Calculated properties

1. InGaZnO<sub>4</sub> (amorphous), O atom (bonded to 1 In, 1 Ga and 1 Zn; 2.72 Å from the defect) at an O vacancy (charge +2; the missing O was bonded to 2 In, 1 Ga and 1 Zn; nearest metals Zn at 2.5 Å, In at 2.5 Å, Ga at 2.7 Å, In at 2.8 Å and Zn at 3.1 Å): LAK on r²SCAN geometries (remark: such values missed their lab check; a learned potential made the glass) oxygen-17 quadrupolar coupling C_Q 4.54 MHz